Relaxed structures from a DFT study of the aqueous cleavage of the Si-O bond of Si(OH)2-O in the ring Si(OH)2O(SiH2O) (a cluster model of strained SiO2) by F⁻; 3 further explicit waters

They can include metastable forms and fragments. Learned potentials proposed many of the starting structures.

An intermediate (1 F, 10 H, 7 O and 2 Si atoms, charge -1, singlet), relaxed in B3LYP-D4 in a continuum of water:
20
pbc="F F F"
O 0.613 1.032 -1.306
Si -0.726 0.712 -0.404
O -0.638 0.94 1.226
O -1.525 2.278 -0.75
Si -2.86 1.55 -1.373
O -2.165 0.058 -1.084
F 1.895 -1.863 0.806
O 2.881 -0.531 -1.217
O 0.893 -0.638 2.88
O -0.188 -1.149 -0.272
H 1.386 0.418 -1.293
H -0.136 0.305 1.791
H -3.101 1.805 -2.811
H -4.108 1.765 -0.606
H 3.615 0.04 -0.947
H 2.647 -1.06 -0.409
H 1.347 -1.17 2.175
H 0.39 -1.282 3.401
H -0.906 -1.744 -0.004
H 0.683 -1.466 0.199
